DFT results

O on P's site next to Te on P's site in zinc-blende GaP [F-43m] (charge +1, spin 1/2, about C1 symmetry, nucleus: Te with 4 Ga at 2.63 to 2.67 Å, part of the defect, 4.43 Å from the atom with the most spin) was studied in DD-PBE0 on HSE06 geometries (remark: this charge is never the stable one; the isotropic part lacks core polarization), where its isotropic hyperfine constant a_iso of tellurium-125 equals -0.87 MHz and its anisotropic ¹²⁵Te hyperfine constant b (A∥ = a + 2b) equals -9.27 MHz.